Simulation summary

orthorhombic In4PAs2Sb (Amm2) / GFN1-xTB (tight binding) / lowest zone-center optical phonon frequency (negative if imaginary) -40.16 1/cm